ScInSe2 (R3m) by hybrid DFT (HSE06) => calculated lowest direct bandgap 1.859 eV
Ga3AsBi2 (P3m1) by DFT (LDA) => volume per atom 27.8 Å^3/atom
Hf3NiN (Cmcm) by DFT-PBEsol (remark: without LO-TO splitting) => highest phonon wavenumber at q = 0 (without LO–TO splitting) 521 1/cm
reidite (ZrSiO4) (I41/a) by MS-PBEl => E_f -3.03 eV atom⁻¹ [measured: ZrSiO4 (zircon, I41/amd): formation enthalpy = -2033.4 kJ/mol (298 K)]
AgTl2AsTe2 (I-4m2) by PET-MAD-S 1.6 (machine-learned potential) => Hill shear modulus 11.76 GPa, Young's modulus (Voigt–Reuss–Hill average) 32.30 GPa, elastic modulus C11 62.91 GPa, elastic modulus C12 26.40 GPa, elastic modulus C13 38.35 GPa, elastic modulus C33 52.64 GPa
Zn3PI3 (Pm), -2.4% uniaxial strain along [100] by DFT (r2SCAN) (remark: without LO-TO splitting) => highest phonon wavenumber at q = 0 (without LO–TO splitting) 383 1/cm
SbInTe3 (P2_1/m) by vdW-DF-cx (remark: doubtful: it includes the strain energy of another functional's geometry) => E_f -0.17 eV atom⁻¹
ordered In0.75Ga0.25P0.75Sb0.25 (Cm) by MACE-MPA-0 (machine-learned potential) => elastic-constant Debye temperature TD 253.0 K
Pd5Ge7 (I4mm) by HSE03 => N(E) within ~0.4 eV of EF 0.319 states/eV per atom
YAg3P (P4mm), on the lattice of YPt3P by DFT-PBEsol => N(E) within ~0.2 eV of EF 0.373 states/eV per atom, ħω_p (directional average) 4.550 eV, in-plane Drude plasma frequency 4.421 eV, c-axis unscreened plasma energy 4.797 eV, direction-averaged resistivity scaling figure of merit (ρ0λ) 15.71 10⁻¹⁶ Ω m², ab-plane ρ × λ 14.93 10⁻¹⁶ Ω m²
ordered CsLaS0.5Se1.5 (P3m1), -0.75% biaxial strain in the (0001) plane by DFT (r2SCAN) => calculated lowest direct bandgap 2.824 eV
Co3PdC (Pm-3m) by HISS => calculated energy band gap 0.00 eV
chalcopyrite MgSnAs2 (I-42d), on the lattice of CdSnAs2 by HISS => calculated energy band gap 1.58 eV
Sr2GaO4 (I4/mmm) by AM05 (remark: doubtful: the average over energy may be far from the value at the Fermi level itself, and can even change the other way) => N(E) within ~0.2 eV of EF 1.349 states/eV per atom
In3Al2P2Sb3 (R3m) by DFT-PBEsol => wavenumber of the lowest-lying optical phonon at the Brillouin zone centre (negative if imaginary) 26.80 1/cm
TaP (Pnma) by GAM (remark: doubtful: it relaxed to a cell whose proportions differ from the given one's by over 8%) => N(E) within ~0.2 eV of EF 0.270 states/eV per atom